Crystal	Space group	Functional	Result
GaPd3Ni	C2/m, monoclinic	r2SCAN meta-GGA	avg. Bader charge (Ni) 0.24 e; avg. Bader charge (Pd) -0.30 e; avg. Bader charge (Ga) 0.66 e
C20H13N3OS	P-1	r²SCAN+rVV10	avg. Bader charge (H) 0.05 e
ZnNi2Ba2	C2/m, monoclinic	r²SCAN+rVV10	avg. Bader charge (Ba) 0.66 e; avg. Bader charge (Ni) -0.58 e; avg. Bader charge (Zn) -0.16 e
In2Pd3Ce	Pnma, orthorhombic	r2SCAN meta-GGA	avg. Bader charge (Ce) 1.52 e; avg. Bader charge (Pd) -0.74 e; avg. Bader charge (In) 0.36 e
In5Co2Ca	Immm, orthorhombic	r2SCAN meta-GGA	avg. Bader charge (Ca) 1.43 e; avg. Bader charge (Co) -0.46 e; avg. Bader charge (In) -0.10 e
AlAu2U	Pnma, orthorhombic	r2SCAN meta-GGA	avg. Bader charge (U) 1.58 e; avg. Bader charge (Au) -1.52 e; avg. Bader charge (Al) 1.45 e
Ni7Pt5	C2/m	r2SCAN meta-GGA	avg. Bader charge (Ni) 0.30 e; avg. Bader charge (Pt) -0.41 e
PuULiSe4	Imma, orthorhombic	r²SCAN+rVV10	avg. Bader charge (Li) 0.90 e; avg. Bader charge (U) 1.98 e; avg. Bader charge (Pu) 1.74 e; avg. Bader charge (Se) -1.16 e
CaNi2(O2)(PO4)2	Fddd	r²SCAN+U	avg. Bader charge (Ca) 1.68 e; avg. Bader charge (Ni) 1.45 e; avg. Bader charge (P) 3.88 e; avg. Bader charge (O) -1.23 e
La5V3O7S6	Pmmn	r2SCAN meta-GGA	avg. Bader charge (La) 2.09 e; avg. Bader charge (V) 1.83 e; avg. Bader charge (O) -1.27 e; avg. Bader charge (S) -1.17 e
Al20FeU2	I-42m, tetragonal	r2SCAN meta-GGA	avg. Bader charge (Fe) -6.42 e; avg. Bader charge (Al) 0.26 e
Al10Fe2Yb	Cmcm, orthorhombic	r2SCAN meta-GGA	avg. Bader charge (Fe) -4.00 e; avg. Bader charge (Al) 0.67 e
UAuBa2S5	Cmc21, orthorhombic	r²SCAN+rVV10	avg. Bader charge (Ba) 1.48 e; avg. Bader charge (Au) 0.08 e; avg. Bader charge (U) 2.13 e; avg. Bader charge (S) -1.03 e
ZnFeMg14	Amm2, orthorhombic	r2SCAN meta-GGA	avg. Bader charge (Fe) -3.48 e; avg. Bader charge (Zn) -2.57 e
Mg12Ce	I4/mmm, tetragonal	r2SCAN meta-GGA	avg. Bader charge (Ce) 1.10 e; avg. Bader charge (Mg) 0.58 e
Sr3FeC3N3	P-3, trigonal	r2SCAN meta-GGA	avg. Bader charge (Sr) 1.53 e; avg. Bader charge (Fe) 0.24 e; avg. Bader charge (C) 0.08 e; avg. Bader charge (N) -1.69 e
IrMg2Sc3	Cmmm, orthorhombic	r2SCAN meta-GGA	avg. Bader charge (Mg) -0.13 e
C10H11NTe	P-1, triclinic	r²SCAN+rVV10	avg. Bader charge (H) 0.04 e
C17H13F3N2O3S	P-1	r²SCAN+rVV10	avg. Bader charge (H) 0.09 e
Ru2CoCaB2	Cmmm, orthorhombic	r2SCAN meta-GGA	avg. Bader charge (Ca) 1.32 e; avg. Bader charge (Co) 0.18 e; avg. Bader charge (Ru) -0.36 e; avg. Bader charge (B) -0.39 e
Mn2SrAsN2	P-1, triclinic	r2SCAN meta-GGA	avg. Bader charge (Sr) 1.57 e; avg. Bader charge (Mn) 1.11 e; avg. Bader charge (As) -1.04 e; avg. Bader charge (N) -1.38 e
Mo2CuAl5	P4/mmm	r2SCAN meta-GGA	avg. Bader charge (Mo) -2.43 e; avg. Bader charge (Al) 1.11 e
Ga4CaBa5	C2/m, monoclinic	r2SCAN meta-GGA	avg. Bader charge (Ba) 0.90 e; avg. Bader charge (Ca) 1.24 e; avg. Bader charge (Ga) -1.34 e
Cs2NbAt2Br4	I4/mmm	r²SCAN+rVV10	avg. Bader charge (Cs) 0.84 e; avg. Bader charge (Nb) 1.82 e; avg. Bader charge (At) -0.48 e; avg. Bader charge (Br) -0.63 e
Al6PtCa	P4/mmm, tetragonal	r2SCAN meta-GGA	avg. Bader charge (Pt) -4.30 e
RuZrLi4O6	C2, monoclinic	r2SCAN meta-GGA	avg. Bader charge (Li) 0.90 e; avg. Bader charge (Zr) 2.59 e; avg. Bader charge (Ru) 1.74 e; avg. Bader charge (O) -1.32 e
Al10Fe2Y	Cmcm, orthorhombic	r2SCAN meta-GGA	avg. Bader charge (Fe) -4.05 e; avg. Bader charge (Al) 0.65 e
CeYCu2O2Se2	P4mm	r2SCAN meta-GGA	avg. Bader charge (Ce) 2.00 e; avg. Bader charge (Y) 2.16 e; avg. Bader charge (Cu) 0.35 e; avg. Bader charge (O) -1.37 e; avg. Bader charge (Se) -1.06 e
NiBa2	C2/m, monoclinic	r²SCAN+rVV10	avg. Bader charge (Ba) 0.55 e; avg. Bader charge (Ni) -1.05 e
CrMnFeGe	I-4m2	r2SCAN meta-GGA	avg. Bader charge (Cr) 0.52 e; avg. Bader charge (Mn) 0.34 e; avg. Bader charge (Fe) 0.00 e; avg. Bader charge (Ge) -0.86 e
Al9Pt3Y	R32, rhombohedral	r2SCAN meta-GGA	avg. Bader charge (Pt) -4.93 e
Sc6SbTe2	Pnma, orthorhombic	r2SCAN meta-GGA	avg. Bader charge (Sc) 0.94 e